Computed values

| crystal | system | method | remark | reaction energy ΔE for passivation with a reservoir of Br2 molecules (Fermi level in the middle of the silicon band gap, negative when exothermic) [eV] | defect passivation energy with HBr as the reactant and 1/2 H2 as the byproduct (Fermi energy at the center of the silicon bandgap, negative if exothermic) [eV] |
|---|---|---|---|---|---|
| Si dangling bond backed by N_2O, with added Br, in the interface region of Si4O5N2 on a Si(001) substrate | 1.9 Å into the amorphous Si4O5N2 from interface 1 | HISS | one site in one model; the site was built around H, so may be tight; a lower structure may be missing; not checked against measurements | -1.96 | -1.40 |